First-principles data

Within LDA on r²SCAN+rVV10 geometries, a polar Pca2_1 Hf₀.₅Zr₀.₅O₂(001) slab between the (110) faces of two molybdenum electrodes shorted together (monodomain layer 8 cation planes thick, ordered cation sublattice, abrupt junctions, bcc Mo strained to be commensurate with the layer, P measured from cubic fluorite, O-rich upper interface (1/6 extra per outermost cation), polarized away from it) (remark: not checked against measurements; includes any change in the interface's reconstruction) is found to have a relative formation energy ΔE_f (stoichiometric interface as zero, O₂ reservoir at 0 K, uncorrected) of -4.38 eV per O added.